Compound, System, Theory, Remark, Energy with the rutile phase taken as zero [meV per formula unit]
α-PbO2-type TiO2 supercell (8 formula units) containing 1 Ta_Ti and 1 N_O substitutional defects, "minimum-energy configuration among those examined, at zero applied stress", r²SCAN+rVV10, this method missed its lab check; these methods wrongly put other TiO2 phases below rutile; the α-PbO2-type cell's phonons weren't tested, -24.4